Computed values

## AlBNAs [Amm2]
vdW-DF results
me*: 0.57 mₑ